Compound; Symmetry; System; Method; Remark; Transverse Lorentz-force magnetoresistance Δρ/ρ (mean over three axes, B × MFP = 100 T nm) [%]; Transverse Lorentz-force magnetoresistance Δρ/ρ (mean over three axes, B × MFP = 1000 T nm) [%]; Longitudinal orbital magnetoresistance Δρ/ρ at Bℓ = 100 T nm, averaged over three axes [%]; Longitudinal orbital magnetoresistance Δρ/ρ at Bℓ = 1000 T nm, averaged over three axes [%]
Mo2BC; Cmcm; relaxed using the r2SCAN functional, c the shortest axis and b the longest; PBEsol + Boltzmann transport with a constant mean free path; "not checked against measurements; the lattice has imaginary phonons at 295 K in one or more functionals"; 2.1; 48; 0.95; 14
SrHg2In2; I4/mmm; r²SCAN geometry; r2SCAN + Boltzmann transport with a constant mean free path; not checked against measurements; 2.2; 55; 0.77; 13
HfSiTe; P4/nmm; r²SCAN geometry; HSE06 + Boltzmann transport with a constant mean free path; "not checked against measurements; without dispersion, so weakly bound layers or chains may lie too far apart"; 3.2; 96; 2.9; 59
HfPtAl; P-62m; r²SCAN geometry; r2SCAN + Boltzmann transport with a constant mean free path; not checked against measurements; 0.79; 27; 0.35; 9.5
Y2RhSi3; P6_3/mmc; r²SCAN geometry; HSE06 + Boltzmann transport with a constant mean free path; not checked against measurements; 4.2; 97; 1.8; 22
BaCu2Ga; R-3m; r²SCAN geometry; HSE06 + Boltzmann transport with a constant mean free path; not checked against measurements; 1.3; 42; 0.45; 13
TlCu4Se3; P4/mmm; r2SCAN structure; r2SCAN + SOC + Boltzmann transport with a constant mean free path; not checked against measurements; 1.4; 57; 0.73; 26
L12 Al3Zr; -; r²SCAN geometry; r2SCAN + SOC + Boltzmann transport with a constant mean free path; not checked against measurements; 1.0; 32; 0.56; 12
tetragonal LaC2; I4/mmm; r²SCAN geometry; LAK + Boltzmann transport with a constant mean free path; not checked against measurements; 0.88; 15; 0.15; 3.3
Rh3In2S2; R-3m; r²SCAN geometry; LAK + Boltzmann transport with a constant mean free path; not checked against measurements; 0.38; 16; 0.23; 9.3
LuOs2Si2; I4/mmm; r²SCAN geometry; PBEsol + Boltzmann transport with a constant mean free path; not checked against measurements; 0.74; 22; 0.30; 9.3
SrPd2P2; I4/mmm; r²SCAN geometry; r2SCAN + SOC + Boltzmann transport with a constant mean free path; not checked against measurements; 0.25; 14; 0.18; 11